ordered Hg₁.₅Zn₁.₅Ga (space group Amm2, No. 38) by PBEsol → volumetric mass density 10.25 g/cm^3, average nearest-neighbor distance ⟨d_NN⟩ 2.742 angstrom, a-axis lattice constant 5.131 angstrom, unit-cell parameter b 6.464 angstrom, cell length c 9.159 angstrom, mean distance d_avg of the 12 nearest atoms from the Hg site 3.036 angstrom
ordered MoSe₀.₅S₁.₅, atomically thin sheet, ε_biax = -0.8% in plane by r²SCAN (remark: doubtful) → electron affinity (EA) 3.75 eV